Computed values

According to r²SCAN+rVV10, hexagonal Nb3NaSe6 (P-62m) (remark: the magnetic order is undecided) has a largest atomic magnetic moment of 0.44 μ_B, a saturation magnetization of 0.05 T, a Fermi-level spin polarization magnitude of 48 % and a ferromagnetic stabilization energy relative to the lowest competing magnetic order of 0.0 meV per magnetic atom. According to PBE, tetragonal InMnAs (P4/nmm) has a largest atomic magnetic moment of 3.19 μ_B, a saturation magnetization of 0.00 T, a Fermi-level spin polarization magnitude of 0.0 % and a ferromagnetic stabilization energy relative to the lowest competing magnetic order of -138 meV per magnetic atom. According to r²SCAN, orthorhombic Al3Ni2Y13 (Immm) has a largest atomic magnetic moment of 0.84 μ_B, a saturation magnetization of 0.00 T, a Fermi-level spin polarization magnitude of 0.0 % and a ferromagnetic stabilization energy relative to the lowest competing magnetic order of -8 meV per magnetic atom. At the r²SCAN+rVV10 level, rhombohedral TiCrO3 (R3c) shows a largest atomic magnetic moment of 2.19 μ_B, a saturation magnetization of 0.47 T and a Fermi-level spin polarization magnitude of 100 %.